Computed values

Within PBEsol, the band of the bend of CH bonded to two C and Ru (the 2nd highest in wavenumber of 5 such; one mode per cell) at the reacting site before the step O-Ru(C5H5)* + H2O → O-Ru(OH)* + CpH (earlier: RuCp2 binds at O-H and loses Cp as CpH) on α-cristobalite SiO2(101) surface with 4.9 single silanol groups per nm² (computational cell 1.6 nm² in area) (remark: such values missed their lab check in r2SCAN+rVV10) is found to have a harmonic wavenumber of 1213 cm-1.